Calculated properties

TaSn2S3Se3 (P3m1), external pressure of 0.5 GPa
functional: rev-vdW-DF2
volume per atom: 23 Å^3/atom

NiPdGe2 (Pmn21), -1.5% biaxial strain in the (001) plane
functional: SevenNet-l3i5 (machine-learned potential)
E_strain: 2.465 meV atom⁻¹
average in-plane stress (σxx + σyy)/2 (tensile > 0): -1.722 GPa